First-principles data

Crystal; Symmetry; System; Functional; Remark; Δσ_ideal/σ_ideal(pure host) [%]
AlN (aluminium nitride); P63mc, No. 186; ordered alloy with C substituting for 1 of 8 Al atoms, wurtzite, charge-neutral Al7CN8 supercell, space group P3m1, uniaxial tension along [0001], other stress components relaxed; DFT-r2SCAN; "not checked against measurements; the pure host may fail in another way; run without spin, though a magnetic state lies lower at the highest stress; earlier instabilities weren't tested"; -41.5